First-principles data

Compound; Symmetry; System; Theory; Remark; Result
TlNdS2; R-3m; N on S's site; hybrid DFT (HSE06); 4f levels left out; "(−/0) CTL above the VBM 0.00 eV; (−/0) CTL below the CBM 2.16 eV"
α-aluminum(III) oxide; -; Ca–Cl defect pair (CaAl–ClO); PBE0; -; "(+/2+) CTL above the VBM 0.69 eV; (0/+) CTL above the VBM 1.22 eV"
Ca₂Al₂Hf₂O₉; Pbcn; Hf on the Ca site (HfCa); hybrid DFT (HSE06); -; "(+/2+) CTL above the VBM 5.37 eV; (+/2+) CTL below the CBM 1.47 eV; (0/+) CTL above the VBM 5.66 eV; (0/+) CTL below the CBM 1.19 eV; (−/0) CTL above the VBM 5.75 eV; (−/0) CTL below the CBM 1.10 eV"
wolframite-type scandium orthoniobate; -; interstitial H (Hᵢ); r2SCAN with HSE06 band edges; further charges may be stable; "(0/+) CTL above the VBM 4.36 eV; (0/+) CTL below the CBM 0.77 eV"